Simulation summary

formula	symmetry	system	method	remark	result
In1 Ni2 Y1	R-3m	-	r2SCAN meta-GGA	-	density of states within about 0.2 eV of the Fermi level 0.616 states/eV per atom; mean Fermi velocity 4.958 10⁵ m/s
Ir1 Rh3	-	(111)-oriented film, about 11 Å thick, with Co for the outermost Ir	DFT (PBEsol)	-	density of states within about 0.2 eV of the Fermi level 1.522 states/eV per atom; spin polarisation near the Fermi level -10.71 %; largest spin moment on one atom 1.986 μB
Mo1 Ni4	I4/m	(101) face, 6.0 Å film	DFT (PBEsol)	-	density of states within about 0.2 eV of the Fermi level 1.312 states/eV per atom
Rh5 Ru1 Y6	Cmmm	(010) face, 21.5 Å film	SOGGA	-	density of states within about 0.2 eV of the Fermi level 0.560 states/eV per atom
Cl4 K1 O1 Os1	C2/m	-	vdW-DF2	-	density of states within about 0.2 eV of the Fermi level 0.954 states/eV per atom
C3 Hf1 Nb1 Ti1	I4mm	-	r2SCAN meta-GGA	-	density of states within about 0.2 eV of the Fermi level 0.238 states/eV per atom
In2 N1 Ti2	R-3m	(10-11) face, 8.1 Å film	DFT-LDA	-	density of states within about 0.2 eV of the Fermi level 0.682 states/eV per atom
CdO	P63/mmc	-	OFR2	-	density of states within about 0.2 eV of the Fermi level 0.160 states/eV per atom; mean Fermi velocity 1.686 10⁵ m/s
Co1 Ta5	Cmmm	(010) face, 19.9 Å film	DFT (PBEsol)	-	density of states within about 0.2 eV of the Fermi level 1.003 states/eV per atom
Cr3 Pd2	-	(110)-oriented film, about 8 Å thick, with Fe for the outermost Cr	DFT (PBEsol)	doubtful	density of states within about 0.2 eV of the Fermi level 1.084 states/eV per atom; spin polarisation near the Fermi level 11.69 %; largest spin moment on one atom 2.001 μB
Sc1 Zr8	I4/mmm	(001) face, 6.6 Å film	DFT (PBEsol)	-	density of states within about 0.2 eV of the Fermi level 1.875 states/eV per atom
Cu1 Pt4 Sn1	C2/m	(100) face, 8.8 Å film	r2SCAN meta-GGA	-	density of states within about 0.2 eV of the Fermi level 0.647 states/eV per atom
Ba1 Mo3 Te3	-	(0001)-oriented film, about 11 Å thick	optB88-vdW	-	density of states within about 0.2 eV of the Fermi level 0.576 states/eV per atom
Al1 Ba1 Pd1 Zn1	R3m	(11-20) face, 6.5 Å film	TASK	-	density of states within about 0.2 eV of the Fermi level 0.347 states/eV per atom
Au3 Ga6 Sr2	P-62m	(10-10) face, 20.3 Å film	HISS	-	density of states within about 0.2 eV of the Fermi level 0.314 states/eV per atom
P2 Y1 Zr1	R-3m	-	DFT (PBEsol)	-	density of states within about 0.2 eV of the Fermi level 0.381 states/eV per atom; mean Fermi velocity 6.357 10⁵ m/s; shear modulus (Hill average) 73.59 GPa; Young's modulus (Hill average) 182.8 GPa; elastic constant C11 210.7 GPa; elastic constant C12 57.47 GPa
Al1 B6 Hf2	-	(10-10)-oriented film, about 9 Å thick ({11-20} on the underlying hexagonal axes), with Nb for the outermost Hf	r2SCAN meta-GGA	-	density of states within about 0.2 eV of the Fermi level 0.302 states/eV per atom
Ca1 La1 S2	-	(110)-oriented film, about 12 Å thick ({100} on the underlying cubic axes), with Mg for the outermost Ca	HSEsol	-	density of states within about 0.2 eV of the Fermi level 0.331 states/eV per atom
In1 Pd2	Pnma	(001) face, 4.1 Å film	r2SCAN meta-GGA	-	density of states within about 0.2 eV of the Fermi level 0.510 states/eV per atom
RhPdO2	R-3m	(10-10) surface, 4.4 Å film	DFT (PBEsol)	-	density of states within about 0.2 eV of the Fermi level 0.711 states/eV per atom
S2 Sn1 Te2 W1	Cm	2D sheet, 3 layers	r2SCAN+rVV10	-	density of states within about 0.2 eV of the Fermi level 0.356 states/eV per atom
Ag2 Ta3	I4/mmm	(110) face, 4.7 Å film	HSE06 hybrid DFT	doubtful	density of states within about 0.2 eV of the Fermi level 0.516 states/eV per atom
Ni2 Sc2 Si1	Immm	(100) face, 5.8 Å film	HSE06 hybrid DFT	doubtful: the k-mesh, or the interpolation on it, may be too coarse	density of states within about 0.2 eV of the Fermi level 0.491 states/eV per atom
Nd2Ni2Al	Immm	-	BEEF-vdW	-	density of states within about 0.2 eV of the Fermi level 1.793 states/eV per atom; spin polarisation near the Fermi level 59.33 %; largest spin moment on one atom 3.168 μB